Computed values

When an O atom (bonded to 2 Ga and 1 Zn; 2.90 Å from the defect) at an O vacancy holding one H (charge -1; as H on metal; the missing O was bonded to 1 Ga and 3 Zn; nearest metals Zn at 1.5 Å, Ga at 1.7 Å, Zn at 2.0 Å, Zn at 2.3 Å and Ga at 3.4 Å) in amorphous oxide with a metal composition of In:Ga:Zn = 1:3:6 is calculated with LAK on r2SCAN geometries (remark: such values missed their lab check; a learned potential made the glass; metals trap two of the electrons, and in HSE06 such forms are almost never as stable as charge +1), the quadrupole coupling C_Q of ¹⁷O is 5.51 MHz. We ran LAK on r2SCAN geometries on an O atom (bonded to 3 In and 1 Ga; 3.59 Å from the defect) at interstitial H (charge -1; as H on metal; nearest metals In at 1.8 Å, Zn at 2.7 Å, In at 2.9 Å, In at 3.3 Å and Ga at 3.3 Å) in amorphous oxide with a metal composition of In:Ga:Zn = 10:1:1 (remark: such values missed their lab check; a learned potential made the glass; the structure isn't a minimum in HSE06; usually not the lowest form at this charge) and found that its quadrupole coupling C_Q of ¹⁷O is -2.19 MHz. When an O atom (bonded to 2 Ga and 1 Zn; 3.93 Å from the defect) at interstitial H (charge -1; as H on metal; nearest metals Zn at 1.7 Å, Zn at 1.9 Å, Zn at 2.5 Å, Zn at 2.8 Å and Zn at 3.1 Å) in amorphous oxide with a metal composition of In:Ga:Zn = 2:1:3 is calculated with LAK on r2SCAN geometries (remark: such values missed their lab check; a learned potential made the glass; usually not the lowest form at this charge; includes a lasting rearrangement of the glass), the quadrupole coupling C_Q of ¹⁷O is 4.55 MHz. We ran HSE06 on r2SCAN geometries on an O atom (bonded to 2 In and 1 Zn at 1.98 to 2.12 Å) in amorphous oxide with a metal composition of In:Ga:Zn = 3:2:1 (quenched structure 5, no defects) (remark: such values missed their lab check; a learned potential made the glass) and found that its quadrupole coupling C_Q of ¹⁷O is -4.06 MHz.